DFT results

[r2SCAN] potassium lithium actinium chloride (KLi₂AcCl₆) in R3: r2SCAN gap without the coupling = 5.55 eV
[r2SCAN] AtBrF₂Ra₂ in P4mm: r2SCAN gap without the coupling = 4.48 eV
[r2SCAN] CdMgSeTe in Cc: r2SCAN gap without the coupling = 2.02 eV
[r2SCAN] lutetium scandium oxide in P6₃cm: r2SCAN gap without the coupling = 3.37 eV
[r2SCAN] potassium sodium beryllium hydride (K₃NaBe₂H₈) in P3̄m1: r2SCAN gap without the coupling = 4.97 eV
[r2SCAN] TlAuSe in Pmma: r2SCAN gap without the coupling = 0.26 eV
[r2SCAN] potassium magnesium zinc bromide (KMgZnBr₅) in C2/c: r2SCAN gap without the coupling = 4.20 eV
[r2SCAN] PtTiS4 in C2/m: r2SCAN gap without the coupling = 0.46 eV